formula	space group	functional	result
ScFe4P12	Im-3	r2SCAN meta-GGA	modulus of elasticity in shear 119 GPa; Young's modulus 289 GPa
SrAu3Ge	P4/nmm	r2SCAN meta-GGA	modulus of elasticity in shear 23 GPa; Young's modulus 64 GPa
CeBC	No. 12	r2SCAN meta-GGA	modulus of elasticity in shear 62 GPa; Young's modulus 154 GPa
alpha-potassium bifluoride	-	DFT (PBE)	modulus of elasticity in shear 13 GPa; Young's modulus 32 GPa
cerium chromium boride (CeCr$_{2}$B$_{6}$)	No. 71	r2SCAN meta-GGA	modulus of elasticity in shear 216 GPa; Young's modulus 503 GPa
SrThO3	Pnma	r2SCAN meta-GGA	modulus of elasticity in shear 55 GPa; Young's modulus 143 GPa
RbTlPbS2	P21/m	r²SCAN+rVV10	modulus of elasticity in shear 10.4 GPa; Young's modulus 27.1 GPa
vanadyl phosphate (VO(PO$_{4}$))	No. 2	r²SCAN+rVV10	modulus of elasticity in shear 46 GPa